| crystal | symmetry | system | functional | remark | result |
|---|---|---|---|---|---|
| SrNiF6 (11-20) surface | No. 166 | 7.1 Å film | HSE | - | E_surf 0.17 J/m2 |
| Ra2VNbO6 | Fm-3m | - | HSE | not the ground state | largest single-site spin moment (m_max) 1.622 μB |